formula	space group	system	theory	remark	result
cubic In2O3	-	tin-oxygen pair (Sn_In–O_i), charge 0, spin 1/2, on the In site with 6 O at a mean 2.19 Å, about C1 symmetry, nucleus: Sn with 7 O at 2.04 to 2.22 Å, part of the defect, 2.04 Å from the atom with the most spin	PBEsol on HSE06 geometries	this charge is never the stable one; the isotropic part lacks core polarization	isotropic ¹¹⁹Sn hyperfine coupling constant A_iso 220 MHz; anisotropic ¹¹⁹Sn hyperfine coupling constant b (A∥ = a + 2b) 4.63 MHz
monoclinic HfO2	#14	magnesium-titanium pair (MgHf–TiHf), spin state with total moment 0 μB for defect charge 0 and 1 μB for defect charge -1, metastable form of the defect at charge 0	DD-r2SCAN	may be a broken-symmetry spin state; one charge is never the lowest (negative U)	ΔQ (0/-1) 3.70 amu^½ Å; maximum displacement of any atom between the q = 0 and q = -1 geometries 0.17 Å
[SiO2(OH)2]²⁻(aq) + C6H6O3(aq) ⇌ [SiO2(C6H5O3)(OH)]²⁻(aq) + H2O	-	ligand, in any protonation state: maltolate	ωB97M-V/SMD//B3LYP-D4 with 12 explicit outer waters plus a DLPNO-CCSD(T) correction found without them	not checked against measurements, and ωB97M-V/SMD's mean absolute error on binding constants is 2.5 log units; a structure keeps a stray imaginary mode	log K at 25 °C 1.2
Ta(110) surface carrying 4.3 adsorbed chlorine atoms per nm², with no termination before adsorption	-	reaction Cl(g) → Cl(surface), 0.92 nm² slab cell	r2SCAN+rVV10	this method missed its lab check	average reaction energy from zero to this coverage -5.03 eV
pristine CoSi2(111) terminated by a complete Si–Co–Si triple layer	-	C atom (bonded to H and 2 C; one of 4 alike) of intact adsorbed HfCp(NMe2)3, adsorbed at an areal density of 0.91/nm²	RPBE ΔSCF on r2SCAN+rVV10 geometries	its lab check passed, but had no case like this; partly dissociated, with a bond stretched by over 18%; the hole is probably overscreened in this small cell; a charge-transfer final state, so the main line may lie higher	EB(C 1s) (EF = 0, calibrated to one experimental line) 284.01 eV
amorphous In-Ga oxide (In:Ga = 1:1)	-	In atom (bonded to 5 O; 3.51 Å from the defect) at an O vacancy (charge +2; the missing O was bonded to 1 In and 3 Ga; nearest metals Ga at 2.2 Å, Ga at 2.3 Å, Ga at 2.3 Å, In at 2.7 Å and Ga at 3.0 Å)	DFT (r2SCAN)	not checked against measurements; a learned potential made the glass; without the cell's charged background, about 0.2 eV higher per unit of positive charge; with the core hole its sign may differ	initial-state In 1s binding energy relative to the average for indium in the defect-free film 0.57 eV; initial-state In 1s core-level binding energy shift relative to the same atom in the defect-free structure 0.31 eV
KTaO3 crystallized in a perovskite lattice	-	(111) film at 0% biaxial strain, space group Pm-3m, pseudocubic axes a ≤ b ≤ c, single domain at 0 K and fixed strain	DFT (LDA)	the same calculation in r2SCAN+rVV10 missed its lab check; the soft mode is very sensitive to the pseudopotentials	effective dielectric constant perpendicular to the film plane over a ±1 MV/cm field range 134; field-induced polarization perpendicular to the film at 1 MV/cm 11.73 μC/cm2; energy density ∫E dP on charging to 1 MV/cm along the surface normal 5.38 J/cm³
near-interface oxygen vacancy in the HfO2/In-terminated InP(001) stack	-	1.2 Å into the amorphous HfO2 from interface 1, the upper cation-terminated (001) face of InP against HfO2, at a site bonded to 2 Hf + 1 In, Fermi level at the VBM of InP, against O2 molecules	HISS	one site in one model; a nearby site is lower; a lower state of another sort isn't counted; a lower structure may be missing; not checked against measurements	E^f (q = +2) 2.19 eV
SiH2ClOCH3 + CH3OH → SiH2(OCH3)2 + HCl protolysis transition state in the gas phase	-	singlet-state reaction	ωB97X-D3(BJ)	-	absolute value of the imaginary frequency 94 cm^-1; sum of Hirshfeld atomic charges Σq over the fragment from reactant 1 -0.26 e
TaF5* dissociation into TaF4* and F* on Si-terminated TaSi2(10-12) with 6.5 preadsorbed I atoms per nm²	-	slab cell with a surface area of 1.53 nm²	rev-vdW-DF2	this method missed its lab check on clean surfaces' barriers; the search may have missed a lower arrangement of the layer	transition-state energy relative to the gas-phase reactant 1.00 eV
GaN	#186	Sc_Ga at an (a+c)-type threading mixed dislocation, b = (1/3)⟨11-23⟩, u = [0001], gliding on (1-100), lowest-energy core of those found, linear defect density 1/(10.4 Å)	DFT (r2SCAN)	-	distance between Sc and its closest neighboring atom at the core, charge 0 2.09 Å; Löwdin charge on Sc at the dislocation core in charge state 0 1.27 e; distance r from the core center, most stable site, charge state 0 3.1 Å; excess Voronoi cell volume in the defect-free core at its preferred segregation site (charge state 0) 9.9 %
amorphous InGaZnO4 surface with 6.9 OH groups per nm²	-	band of the antisymmetric N-C stretch of CH3 bonded to N (mixed with the rock of CH3 bonded to N; one mode per cell) at the reacting site before the step O-H* + O-SiMe2(NMe2)* → (O)2SiMe2* + HNMe2 (earlier: SiMe2(NMe2)2 binds at O-H and loses NMe2 as HNMe2), 1.2 nm² per periodic cell	r2SCAN+rVV10	not checked against measurements; one small patch, and a learned potential made the glass	infrared intensity per cell for polarization perpendicular to the surface 0.0 km/mol
amorphous SiO2 slab carrying 4.1 F atoms per nm² of surface	-	etch step (*O)SiF3 + CHF3(g) → *OCHF2 + SiF4(g) (CHF3 breaking the last Si-O back bond; once the site has reacted with 2 HF), scission of the 1.60 Å bond at the Si with starting bonds Si-F 1.56, 1.57, 1.57 Å and Si-O 1.60 Å, in-plane cell area 1.45 nm²	rev-vdW-DF2//r2SCAN+rVV10	r2SCAN+rVV10 missed its lab check on barriers; a lower path may exist; one patch of a glass that a learned potential made; one site of one small amorphous model; the surface is metastable, as it has a lower form	reaction barrier measured from the adsorbed initial state 2.95 eV; saddle-point energy relative to the separated-reactant asymptote 2.68 eV; ΔE‡_rev (adsorbed products → TS) 2.92 eV; overall Ea (max. rise from any state to a later one, incl. desorption) 2.95 eV
Al2Pt	#225	free-standing (100) slab, 3.15 nm thick,, 21 atomic layers thick, Al-terminated top and bottom, current in the [011] direction at 300 K	DFT (r2SCAN)	not checked against measurements	conductance per unit width in the ballistic limit 30.8 G₀/nm; ballistic conductance per unit cross-sectional area 0.759 ×10¹⁵ S/m²; Sharvin conductance per unit area relative to the bulk value 0.853; fraction of bulk conductivity at the same constant scattering time 0.773
2H-WSe2 (P63/mmc) with Br on 2.08% of the Se sites (6.7×10²⁰ cm⁻³)	-	bulk layered crystal, periodic array of neutral dopants, at the undoped r2SCAN+rVV10 lattice, no spin-orbit coupling	r2SCAN on r2SCAN+rVV10 geometries	not checked against measurements	electron Fermi energy (EF − Ec) from the unperturbed host band structure at the same carrier concentration 0.159 eV; N(EF) of the undoped host with rigid bands filled to the same electron concentration 6.8e+21 per eV per cm³
4H-SiC(000-1)–H (one H per topmost C) after Cl substitution at 12.2 sites per nm²	-	removal of one surface atom as CCl4(g), 0.98 nm² slab cell	HSE06//r2SCAN+rVV10	not checked against measurements; a rebuilt layer, which a real surface needn't reach; an upper bound; on the hexagonally stacked one of this polytype's two terraces	energy required for removal at the least strongly held site found, any ligands being taken from the surface 9.26 eV
neutral complex [Ca(C2H3O2)(OH)(H2O)4] in water	-	distorted capped octahedral, singlet, ligand bound by 2 carboxyl O; ligand, in any protonation state: acetate	B3LYP-D4/C-PCM with no outer waters	-	d(O–H) of the most positively charged hydrogen 0.970 Å; vibrational ZPE 409.1 kJ/mol; CN of Ca 7
amorphous oxide of Ga and Zn in the atomic ratio 1:2	-	O atom (bonded to 1 Ga and 2 Zn; 2.67 Å from the defect) at an O vacancy (charge +2; the missing O was bonded to 1 Ga and 3 Zn; nearest metals Ga at 2.1 Å, Zn at 2.3 Å, Zn at 2.4 Å, Zn at 2.5 Å and Zn at 3.2 Å)	DFT (r2SCAN)	not checked against measurements; a learned potential made the glass; without the cell's charged background, about 0.2 eV higher per unit of positive charge; with the core hole its sign may differ	initial-state O 1s binding energy relative to the average for oxygen in the defect-free film -0.06 eV; initial-state O 1s core-level binding energy shift relative to the same atom in the defect-free structure 0.36 eV
amorphous 1:4:1 indium-gallium-zinc oxide	-	O atom (neighbours Ga at 1.93 Å (which has 4 O), Ga at 1.94 Å (4 O), In at 2.33 Å (5 O), In at 2.41 Å (5 O); 2.8 Å from the defect) at an O vacancy (charge +2; the missing O was bonded to 3 Ga; nearest metals Ga at 1.7 Å, Ga at 2.3 Å, Ga at 2.3 Å, Ga at 3.4 Å and Ga at 3.6 Å)	DFT (r2SCAN)	such values missed their lab check; a learned potential made the glass; the sign means little, as η is near 1	¹⁷O quadrupolar coupling constant C_Q -2.10 MHz; EFG asymmetry parameter η 0.94
reaction of F⁻(aq) with the low-k SiOCH model cluster Si(OH)3-CH3 that breaks the Si–C bond	-	plus 4 explicit H2O, etchant conc. 1 M, proceeding associatively	LC-ωPBE-D3(BJ)/SMD//B3LYP-D4	this method missed its lab check; the change with temperature is unreliable	log10 k (Eyring, per bond, k in s⁻¹, 80 °C, 1 M etchant) -14.5
wurtzite-phase AlN (0001) layer between two grounded Ru (0001) contacts	-	8 cation planes thick, hcp Ru strained to fit the film, abrupt single-domain model, with 1 N added for each outermost cation at its top interface, polarized away from the top interface	PBEsol on r2SCAN+rVV10 geometries	not checked against measurements	out-of-plane electric field E_film (negative if opposed to the polarization P) -0.2 MV/cm
reaction Ni(acac)* → Ni* + acac* on Al-terminated Ni2Al3(10-11)	-	acac: acetylacetonate	harmonic transition-state theory on r2SCAN+rVV10//rev-vdW-DF2	the same calculation in rev-vdW-DF2 missed its lab check on barriers; the barrier may be too low, as DFT didn't follow the whole path; the barrier may be far too high, as the path may not begin at the reactant's lowest pose; an earlier saddle may be higher	log10 of the forward rate coefficient in s⁻¹ at 200 °C 1.0; log10 of the forward rate coefficient in s⁻¹ at 300 °C 3.3; log10 of the forward rate coefficient in s⁻¹ at 400 °C 4.8; log10 of the reverse rate coefficient in s⁻¹ per surface site at 300 °C, for unit coverages of the reacting species 4.4
TaBr adsorbed on Al-terminated Al3Ta(110) precovered with 6.5 Al per nm²	-	1.4 nm² cell	rev-vdW-DF2	-	shortest Ta–Al bond length between adsorbate and surface 2.70 Å; shortest Ta-Ta bond length at the adsorbate/surface interface 2.73 Å; tantalum–bromine bond length in the adsorbate 2.47 Å
amorphous In-Ga-Zn oxide (In:Ga:Zn = 10:1:1)	-	O atom (bonded to 3 In; 3.67 Å from the defect) at an O vacancy (charge 0; the missing O was bonded to 4 In; nearest metals In at 1.8 Å, In at 2.0 Å, In at 2.4 Å, In at 2.7 Å and In at 3.9 Å)	LAK on r2SCAN geometries	such values missed their lab check; a learned potential made the glass	¹⁷O quadrupolar coupling constant C_Q 3.81 MHz
Si(100)-(2×1) with every dimer capped by one OH and one H, the OH groups aligned on one side of the row	-	N atom (in C6H19AlN3; bonded to 2 C and Al; accepting an H bond from O) of reacted Al(NMe2)3 (turned into C6H19AlN3 (with H from the slab, on O)), adsorbed at an areal density of 0.85/nm²	PBEsol ΔSCF on r2SCAN+rVV10 geometries	its lab check passed, but had no case like this; the surface is metastable, as it has a lower form; other products may be lower	N 1s core ionization energy (relative to the vacuum level of the surface with no adsorbate, calibrated using one experimental peak) 402.89 eV
GaAl7N8	Cm	interstitial Ar, an ordered alloy	DD-RSH-CAM	this charge state isn't settled	shortest Ar–Al bond length, q = +4 2.41 Å; shortest Ar–Al bond length, q = +2 2.28 Å; shortest Ar–N bond length, q = +1 2.05 Å; shortest Ar–Al bond length, q = 0 2.07 Å; shortest Ar–Al bond length, q = -2 2.08 Å
fluorinated wurtzite ZnO(10-10), with 11.9 F per nm²	-	Si atom (in C3H9Si; bonded to 3 C, and to F of the surface) of reacted SiMe3Cl (split into C3H9Si (on F) and Cl (on Zn)), coverage 0.75 per nm²	HSE06 ΔSCF on r2SCAN+rVV10 geometries	its lab check passed, but had no case like this; the surface is metastable, as it has a lower form; other products may be lower	Si 2p3/2 core ionization energy (relative to the vacuum level of the surface with no adsorbate, calibrated using one experimental peak) 107.34 eV
SiH2I adsorbed on the Si-terminated (111) face of C54-type TiSi2 after preadsorption of 10.3 Cl atoms per nm²	-	slab cell with a surface area of 1.36 nm²	rev-vdW-DF2	the surface itself rearranges; the layer rearranges into a lower form than its reference; the layer has a lower arrangement that the search missed; may include a further rebuilding of the surface	shortest Si-Si bond length at the adsorbate/surface interface 2.42 Å; silicon–hydrogen bond length in the adsorbate 1.49 Å; silicon–iodine bond length in the adsorbate 2.46 Å
Zr at the Σ3 (111)[1-10] symmetric tilt grain boundary in fcc Rh	-	one solute atom per 0.75 nm²	DFT (r2SCAN)	not checked against measurements; the host has moments that may be an artifact	energy change on moving the solute from a substitutional site in bulk Rh to its most stable site on either fracture surface -0.41 eV
Al(N(CH3)2)(CH3O) on Al-terminated D0_23 ZrAl3(110)	-	-	RPBE//rev-vdW-DF2	the same calculation in rev-vdW-DF2 missed its lab check	formation energy referenced to solid Al and gas-phase CH4, NH3, H2O and H2 1.70 eV
NiAl(100) surface reaction AlH(N(CH3)3) → AlH + N(CH3)3 (Al termination, all species adsorbed)	-	-	harmonic transition-state theory on rev-vdW-DF2	this method missed its lab check on barriers; only an estimate, as no saddle converged	log10 of the forward rate coefficient in s⁻¹ at 200 °C 4.7; log10 of the forward rate coefficient in s⁻¹ at 300 °C 6.2; log10 of the forward rate coefficient in s⁻¹ at 400 °C 7.3; log10 of the reverse rate coefficient in s⁻¹ per surface site at 300 °C, for unit coverages of the reacting species 5.6
gas-phase IrCl3 + SiH2Cl2 ligand-exchange product complex before dissociation into IrHCl2 and SiHCl3	-	2S+1 = 3	ωB97X-D3(BJ)	-	d(Si–Cl) for the bond formed by the reaction 2.04 Å; Mayer bond index of the Si-Cl bond that the reaction creates 1.14